DFT results

With r2SCAN+rVV10, we obtain for monoclinic (P21/c) ZrO2 with Ba on 3.12% of the cation sites and Nb on 6.25% of the cation sites (stress-free, one quasi-random Zr29Nb2BaO64 cell) a Nb effective coordination number of 6.6, a mean bond length around Nb of 2.048 angstrom, a Zr effective coordination number of 6.7, a mean bond length around Zr of 2.143 angstrom, a Ba effective coordination number of 6.7 and a mean bond length around Ba of 2.485 angstrom.

With LAK on r2SCAN geometries, we obtain for a Zn atom (neighbours O at 1.94, 1.98, 2.02 and 2.06 Å; nearest metal Zn at 2.64 Å; 3.96 Å from the defect) at an O vacancy holding two H (charge +1; as two H on metals; the missing O was bonded to 1 In and 3 Zn; nearest metals In at 1.9 Å, Zn at 2.1 Å, Zn at 2.2 Å, Zn at 2.4 Å and In at 3.3 Å) in In-Zn-O in the amorphous phase (In:Zn at. ratio 1:3) (remark: a learned potential made the glass; the structure isn't a minimum in HSE06; the isotropic part lacks core polarization; this form is never the stable one in HSE06) a ⁶⁷Zn isotropic hyperfine parameter A_iso of -14.5 MHz, a ⁶⁷Zn HFC tensor principal value of least magnitude of -11.9 MHz, an intermediate-magnitude principal value of the ⁶⁷Zn hyperfine tensor of -14.6 MHz and a largest-magnitude principal value of the ⁶⁷Zn hyperfine tensor of -17.0 MHz.